Computed values

formula & space group & method & remark & lowest zone-center optical phonon frequency (negative if imaginary) [cm⁻¹] \\
\hline
Cr$_2$Sr$_4$C & I4$_1$/amd & SevenNet-l3i5 (machine-learned potential) & not the ground state & 34.27 \\